DFT-r2SCAN run on PdCrAs(0 1 0) (space group Pnma, orthorhombic), 7.5 Å thick film finished: mean distance to the nearest neighbour = 2.498 Å, distance between the film's outermost nuclei = 5.911 Å, shortest distance between two atoms = 2.448 Å
DFT-r2SCAN run on IrTa(0 0 1) (space group Pmma, orthorhombic), 14.4 Å thick film finished: mean distance to the nearest neighbour = 2.713 Å, distance between the film's outermost nuclei = 13.45 Å, shortest distance between two atoms = 2.675 Å